formula & space group & system & theory & energy relative to the unstrained cell [meV/atom] & mean in-plane stress, positive in tension [GPa] \\
\hline
ordered PbSi0.5Ge0.5N2 & P3m1 & +2% (0001) biaxial strain, out-of-plane dimension fixed & PBE+D3(BJ) & 11.19 & 5.393 \\